DFT (r2SCAN) predicts that the Cd(Sr) defect in cubic SrTiO3 has a nearest-neighbour Cd–O distance, charge state +2 of 2.25 Å and a displacement of Cd from the lattice site in charge state +2 of 0.36 Å.
DFT (r2SCAN) predicts that H(i)-O(Se) in 2H-WSe2 (2H polytype, at the measured lattice, charge +1, C3v symmetry, local vibrational mode: the highest of 4, mainly a stretch of O-H) has a KE(defect H)/KE(mode) of 0.94, a KE(defect O)/KE(mode) of 0.06 and a vibration angle of the defect's H atom with respect to the c-axis of 0 degrees.
r2SCAN+rVV10 predicts that one Mg adatom on the H-saturated 4H-SiC(0001) surface, a single H on each topmost Si atom (remark: this method missed its lab check on metal adatoms) has an adsorption energy relative to the free atom (negative = bound) of -0.102 eV.
B2GP-PLYP-D3(BJ)//ωB97X-D3(BJ) predicts that gaseous MnCp(CO)(PH3) (name: carbonyl(cyclopentadienyl)(phosphine)manganese) (remark: the singlet is spin-contaminated, so the true gap may differ much; a ground state's spin is unsure; spin-contaminated) has a singlet–triplet electronic energy gap (E_S − E_T) of -0.07 eV.
DFT (r2SCAN) gives an O atom (bonded to 2 In and 1 Ga at 1.90 to 2.14 Å) in amorphous oxide of In and Ga in the atomic ratio 2:1 (defect-free, melt-quenched sample 5) (remark: such values missed their lab check; a learned potential made the glass) a NQCC C_Q for ¹⁷O of 5.62 MHz and an asymmetry parameter of the nuclear quadrupole interaction of 0.36.
r2SCAN+rVV10 gives the band of the in-plane vibration of H bonded to three Rh (the higher in wavenumber of 2 such; 5 modes per cell) at the reacting site before the step SiH3* → SiH2* + H* (earlier: SiH4 dissociates at its bond to H) on bare Rh(111) (1.0 nm² cell) (remark: such values missed their lab check in r2SCAN+rVV10; two H had left the Si atom beforehand, which the equation doesn't show) a minimum harmonic wavenumber among the band's modes of 709 cm^-1 and a position of the band's highest-lying mode in the harmonic approximation of 770 cm^-1.
r2SCAN+rVV10 predicts that a Ti atom (in I3Ti; bonded to 3 I, and to 2 O of the surface) of reacted TiI4 (split into I3Ti (on Hf and O) and I (on Hf)) on clean monoclinic HfO2(-111) surface (θ = 0.76 nm⁻²) (remark: other products may be lower) has a minimum bond distance r_min(Ti–I) of 2.64 Å, a longest Ti–I bond length of 2.93 Å, a shortest Ti–O bond length to the surface of 1.76 Å, a distance from Ti to the farthest surface O atom bonded to it of 1.85 Å and a vertical distance above the highest heavy atom of the adsorbate-free surface of 1.3 Å.
DFT (r2SCAN) predicts that a SH-treated Ga dangling bond (N3 back-bonded) near the SiO2/GaN interface on the polar faces (0.6 Å inside GaN from interface 1, SiO2/GaN on the (0001) Ga face) (remark: one site in one model; the site was built around H, so may be tight; a lower structure may be missing; the passivant also bonds to other atoms; a nearby site is lower; a lower state of another sort isn't counted; its depth differs with its charge; not checked against measurements) has a free-radical SH binding energy (positive for binding), total charge +1 unchanged of 0.47 eV, a free-radical SH binding energy (positive for binding), total charge 0 unchanged of 2.91 eV, a binding energy relative to an isolated SH radical (positive if bound), E_F at the middle of the GaN gap of 1.86 eV and an E_b(SH) relative to the isolated SH radical, E_b > 0 if bound, E_F = E_C of GaN of 2.91 eV.
RPBE on r2SCAN geometries predicts that the Fe(i) defect in B2 Zr1 in P6/mmm, #191 (remark: not checked against measurements; may not be converged with the cell's size; it pushes an atom of B off its site) has an E_sol(Fe) vs. bulk Fe of 6.92 eV.
DFT (r2SCAN) predicts that H(i)-Li(Mg) in Mg1 O1 (charge 0, atom: Li with 1 H at 1.74 Å and 5 O at 1.85 to 2.31 Å, part of the defect) has a ground-state Bader charge of Li of 0.84 e.
optB88-vdW//rev-vdW-DF2 predicts that the reaction Ti(CH3)* + H* → Ti* + CH4* on Si/Ti-terminated C54-TiSi2(131) (axes a < b < c) (remark: this method puts whole depositions too far uphill) has an energy change of the surface reaction, each species adsorbed on its own of 0.09 eV.
LAK on r2SCAN geometries gives β-phase Ga2O3 (C2/m) at a doping level of 3.2×10²¹ cm⁻³ (Ta substituting for 8.33% of the Ga atoms) (neutral dopant in a periodic supercell, site coordinated by 6 O, undoped r2SCAN lattice parameters, C_s site symmetry, without SOC) (remark: the same calculation in HSE06 missed its lab check; dopant states pin the Fermi level, so the carrier count is an estimate) a Fermi level relative to the valence band maximum of 4.961 eV, an optical band gap widening of 1.718 eV, an electron optical effective mass of 0.543 m₀ and an unscreened plasma frequency of 2.23 eV.